the gas-phase reaction HfI4 + SiH(OSiH3)3 → Hf(Si(OSiH3)3)I3 + HI (second reactant: a molecular model of a hydride; surface modeled: silica) was studied in PW6B95-D3(BJ)//ωB97X-D3(BJ) (remark: not checked against measurements; the saddle lies below the separated products; another of the model's groups binds in the highest saddle, which may lie too low), where its enthalpy of the singlet transition state relative to the separated reactants at 298 K equals 161.2 kJ/mol.
RhHCl → RhCl + H (gas phase) was studied in r2SCAN-D4//ωB97X-D3(BJ) (remark: not checked against measurements), where its BDE at 0 K equals 2.67 eV.
Within DFT (r2SCAN), an O atom (bonded to 1 In, 2 Ga and 1 Zn at 1.82 to 2.25 Å) in amorphous In-Ga-Zn oxide (In:Ga:Zn = 2:2:1) (defect-free, quenched sample 7) (remark: such values missed their lab check; a learned potential made the glass) is found to have a C_Q (e²qQ/h) of ¹⁷O of 3.85 MHz and a η_Q of 0.69.
Within rev-vdW-DF2, O in place of one Rh atom 4.5 Å below the stepped Rh(211) surface (O relaxes off the site) (remark: this method missed its lab check on pure metals) is found to have an energy to replace one rhodium atom with oxygen, using gaseous H2O minus H2 as the source and solid rhodium as the sink of 3.61 eV.
Within rev-vdW-DF2, an ordered monolayer of the phosphonic acid C8H19O3P (R-PO(OH)2 → RPO3H* + H*, R = octyl, H* on a surface anion) on clean (0001) facet of α-phase Al2O3 (molecules packed at 2.56 per nm², 1 to a cell) (remark: this kind of calculation missed its lab check; such tilts were far too large; protons moved, so the layer isn't quite the equation's product; includes a rearrangement of the surface) is found to have a chain tilt with respect to the substrate normal of 62 deg.
Ca2Pd2Ge in Fdd2 (r2SCAN structure, axes c < a < b) was studied in LAK + Boltzmann transport with a constant relaxation time (remark: the same calculation in r2SCAN missed its lab check on Hall coefficients for a constant mean free path; the mean Hall coefficient's sign depends on the scattering that is assumed; so anisotropic that a polycrystal's value can lie far from the mean), where its normal Hall coefficient at 295 K (low field along a, negative for n-type conduction) equals 0.355 ×10⁻¹⁰ m³/C, its low-field ordinary Hall constant at 295 K for a field applied along the b direction (positive if hole-like) equals -16.4 ×10⁻¹⁰ m³/C, its low-field ordinary R_H (295 K, H ∥ c) equals 35.7 ×10⁻¹⁰ m³/C and its ordinary R_H at 295 K (low-field limit, directional average, negative if electron-like) equals 6.56 ×10⁻¹⁰ m³/C.
Copper on the gallium site in wurtzite gallium mononitride (charge 0, spin 1, about Cs symmetry, nucleus: N with 3 Ga at 1.95 to 1.96 Å and 1 Cu at 1.99 Å, 1.99 Å from the atom with the most spin, mean of 2 alike) was studied in DD-PBE0 on HSE06 geometries, where its a_iso(¹⁴N) equals 15.6 MHz, its b(¹⁴N) in A∥ = a + 2b equals 7.49 MHz, its ¹⁴N quadrupole coupling constant e²qQ/h equals 1.62 MHz and its site spin magnetisation (Voronoi-cell integration) equals 0.326 electrons.
The carbon-vacancy pair (C_O–V_O) in m-hafnium(IV) oxide (charge 0, on the O site with 3 Hf at 2.04 to 2.14 Å and the O site with 4 Hf at 2.14 to 2.25 Å, atom: O with 4 Hf at 2.03 to 2.28 Å, 4.1 Å from the defect) was studied in r2SCAN ΔSCF (remark: such values missed their lab check), where its O 1s XPS chemical shift vs. the equivalent site in the defect-free crystal equals 0.41 eV, its O 1s BE shift referenced to the mean over O sites in the pristine host equals 0.65 eV, its initial-state O 1s binding-energy shift with respect to the corresponding site in the pristine crystal equals 0.40 eV and its core-hole screening component of the oxygen 1s XPS chemical shift vs. the same crystallographic site in the defect-free crystal equals 0.01 eV.
a SrRuO3/t-PbTiO3 (P4mm)/SrRuO3 (001) junction with RuO2-terminated electrodes at zero bias (short circuit) (single-domain PbO-terminated slab at -2% biaxial misfit strain, 17 cation layers thick, cubic perovskite SrRuO3 constrained to the slab's in-plane lattice, abrupt contacts) was studied in r2SCAN+rVV10 (remark: not checked against measurements), where its out-of-plane strain ε_zz in the middle of the film (vs. bulk at the same in-plane lattice constants) equals -2.6 % and its average out-of-plane polar cation–anion displacement in the bulk equals 0.54 Å.
Within scalar-relativistic r2SCAN, the Fe–Y pair (neutral atoms, isolated) (Φ = V/V_C, with V_C the bare-nucleus Coulomb repulsion, lowest electronic state found) (remark: not checked against measurements) is found to have a screening function χ at an internuclear separation of 0.25 Å of 0.177, a screening function χ at an internuclear separation of 0.3 Å of 0.141, a screening function χ at an internuclear separation of 0.35 Å of 0.109, a screening function χ at an internuclear separation of 0.4 Å of 0.0860, a screening function χ at an internuclear separation of 0.45 Å of 0.0695 and a screening function χ at an internuclear separation of 0.5 Å of 0.0565.
Within r2SCAN+rVV10, the etch step H(g) → H (on its neighbour Ge), with the surface's Ge-Ge parted (the first reaction of H• near the Ge-Ge back bond of (*Ge)2(*SiH)GeH) on Si0.5Ge0.5(100)-2×1 capped with one H per dimer atom (in-plane supercell area: 1.22 nm2) (remark: one random arrangement of the alloy) is found to have a ZPE correction to the reaction energy (separated reactants → product) of 0.18 eV.
Si(100)-(2×1):NH2,H (one pair per dimer, NH2 confined to one side of the dimer row) (1.18 nm² periodic slab model) was studied in HSE06-D3(BJ)//r2SCAN+rVV10, where its top of the occupied states of the slab on the absolute (vacuum) energy scale equals -4.82 eV and its slab CBM position on the absolute (vacuum) energy scale equals -2.85 eV.
Within rev-vdW-DF2, the reaction Ru(PhEt)(chd)* + O* → Ru(cyclo[C(CH2CH2)CHCHCHCHCH])(chd)* + OH* on Ru(10-15) (PhEt: ethylbenzene, chd: 1,3-cyclohexadiene) (remark: this method puts whole depositions too far uphill; a bond is so stretched that an adsorbate may be little more than its pieces) is found to have a ΔE_rxn (species adsorbed separately) of 0.49 eV.
Within rev-vdW-DF2, CH2CHCH(ads) on TiN(100) with N/Ti termination is found to have a q_Bader(ads) of -0.96 e, a ΔΦ upon adsorption (1 adsorbate per 1.07 nm²) of 0.71 eV and a harmonic ν_max of the adsorbate of 2936 cm^-1.
Within ωB97M-V/SMD//B3LYP-D4, SiF3–CH3 + F⁻(aq) (Si–C cleavage, low-k OSG cluster model) (microsolvated by 3 extra waters, 1 mol/L etchant, associative route) (remark: this method missed its lab check) is found to have a gas-phase ΔE_el part of the activation Gibbs energy at 25 °C of 143.3 kJ/mol, a contribution of implicit solvation to the free energy of activation at 25 °C of -16.6 kJ/mol, a zero-point energy contribution to the Gibbs free energy of activation at 25 °C of -7.8 kJ/mol, a ΔH_therm contribution to ΔG‡(25 °C) of -5.4 kJ/mol and an entropic contribution (−TΔS‡) to the Gibbs free energy of activation at 25 °C of 12.8 kJ/mol.
the gas-phase dissociative ionization e⁻ + NHSiMe3 → (CH3)2SiNH⁺ + CH3 + 2 e⁻ (parent molecule: trimethylsilylaminyl radical) was studied in r2SCAN-D4//ωB97X-D3(BJ) (remark: not checked against measurements), where its 0 K thermochemical limit for the reaction equals 9.86 eV.